Calculated properties

r2SCAN+rVV10 shifted to the HSE06 gap run on monoclinic Cd2ZrF8·6H2O [C2/c, #15] finished: onset of direct absorption at 1 per μm = 6.99 eV, theoretical onset above band gap = 0.29 eV, onset of direct absorption at 10 per μm = 8.29 eV, direct absorption at 589 nm = 0.00 per μm, efficiency of an ideal solar cell 0.5 μm thick by direct absorption = 0.0 %
DFT-r2SCAN run on cubic IrRhFeSc [F-43m, #216] finished: nearest neighbours (Fe–Rh) = 2.69 Å, nearest neighbours (Sc–Ir) = 2.69 Å